DFT results

Calculations on the (Ga_Si + C_Si) complex in 4H-SiC (space group P63mc) (4H polytype, charge 0, spin 1/2, on the hexagonal site of Si and the quasi-cubic site of Si, about Cs symmetry, nucleus: C with 4 Si at 1.88 to 1.89 Å, 2.97 Å from the atom with the most spin, mean of 2 alike) with HSE yield a ¹³C isotropic hyperfine parameter a_iso of 8.27 MHz, an axial component b of the carbon-13 hyperfine tensor (A∥ = a + 2b) of 6.55 MHz, a N↑ − N↓ in the atom's Voronoi cell of 0.058 electrons, a N_s↑ − N_s↓ in the atom's PAW sphere of 0.003 electrons and a p-orbital spin population in the atom's PAW sphere of 0.035 electrons. Calculations on Se on C's site in C (space group Fd-3m) (charge +1, spin 1/2, about Cs symmetry, nucleus: C with 4 C at 1.54 to 1.57 Å, 2.95 Å from the atom with the most spin, mean of 2 alike) with DD-PBE0 on HSE06 geometries yield a ¹³C isotropic hyperfine parameter a_iso of 38.8 MHz, an axial component b of the carbon-13 hyperfine tensor (A∥ = a + 2b) of 0.95 MHz and a N↑ − N↓ in the atom's Voronoi cell of 0.012 electrons.